First-principles data

HSE06 run on GaN (gallium nitride), substitutional osmium impurity at the gallium site (OsGa), charge +2, spin 1/2, about Cs symmetry, nucleus: Ga with 4 N at 1.93 to 2.03 Å, 3.27 Å from the atom with the most spin, mean of 2 alike (remark: the isotropic part lacks core polarization) finished: principal value of A(⁶⁹Ga) closest to zero = 13.0 MHz, middle principal value of A(⁶⁹Ga) by magnitude = 13.7 MHz, gallium-69 hyperfine parameter along the principal axis of strongest coupling = 27.5 MHz